Simulation summary

compound & symmetry & case & functional & calculated smallest direct gap [eV] \\
\hline
Y$_{6}$UO$_{12}$ & R-3, #148 & - & r2SCANh & 3.197 \\
LiAgIn$_{2}$Se$_{4}$ & I-4, #82 & biaxially strained by +1% in the (100) plane & AM05 & 0.945 \\